At the DFT-LDA level, Sb substituting for Ti in HfTiSe4 (P-3m1) (1 in 4) shows a density of states within about 0.4 eV of the Fermi level of 0.255 states/eV per atom.